Calculated properties

| compound | space group | theory | absorption of a small sphere in water (400 to 700 nm) [μm²/μm³] | absorption of a small sphere in water (700 to 1350 nm) [μm²/μm³] |
|---|---|---|---|---|
| Hf<sub>3</sub>Au<sub>4</sub> | I4/mmm | r2SCAN | 11 | 5.2 |
| Rh<sub>5</sub>Ga<sub>2</sub>Si | Pbam | r2SCAN | 13 | 3.8 |